Simulation summary

Within HSE06, a N substitutional adjacent to a S substitutional (N_{C}–S_{C}) in diamond (C) (charge 0, spin 1/2, about Cs symmetry, nucleus: C with 4 C at 1.53 to 1.58 Å, 2.95 Å from the atom with the most spin, mean of 2 alike) (remark: this charge is never the stable one) is found to have a principal ¹³C hyperfine value (smallest in size) of 48.5 MHz, a principal ¹³C hyperfine value (middle in size) of 49.0 MHz, a principal ¹³C hyperfine value (largest in size) of 51.4 MHz and a core-polarization part of the isotropic ¹³C hyperfine coupling of 0.79 MHz.